Formula	Symmetry	Theory	G_VRH [GPa]	Young's modulus E in the Hill approximation [GPa]	Elastic stiffness constant C11 [GPa]	Elastic stiffness constant C12 [GPa]	Elastic stiffness constant C13 [GPa]
Tl2Te5	No. 87	DFT (PBE)	6.89	17.02	23.84	-1.88	5.64